Simulation summary

compound, system, theory, remark, quadrupole coupling C_Q of ⁷¹Ga [MHz]
amorphous InGaZnO₄ cooled from the melt at 3 K/ps, "Ga atom (bonded to 4 O; 2.81 Å from the defect) at interstitial H (charge -1; as a hydroxyl; nearest metals In at 2.5 Å, Zn at 2.6 Å, In at 2.6 Å, Ga at 2.8 Å and Zn at 2.8 Å)", HSE06 on r²SCAN geometries, "such values missed their lab check; a learned potential made the glass; it may ionize in a larger cell; metals trap two of the electrons, and in HSE06 such forms are almost never as stable as charge +1", 23.1